Computed values

SiH₃F on the (110) surface of tungsten by rev-vdW-DF2 -> nearest-neighbour Si_ads–W_surf distance 2.51 Å, nearest-neighbour H_ads–W_surf distance 1.82 Å, F-Si bond length of the adsorbed species 1.61 Å, longest Si–H bond in the adsorbed species 1.74 Å